Simulation summary

| Compound | Space group | Theory | ¹²¹Sb quadrupole coupling constant [mm/s] |
|---|---|---|---|
| CoSr3Sb2O9 | #12 | r2SCAN+rVV10 | 11.51 |